Computed values

## ordered Mg₀.₁₂₅Zn₀.₈₇₅O in R3m, No. 160, Al_Zn (site 1 of 7), site fraction 1/21
r²SCAN results
calculated gap between the highest occupied and lowest unoccupied levels: 0.000 eV